According to GGA-PBEsol, HfSnS4 (Pmmn) has a formation energy of -0.89 eV/atom.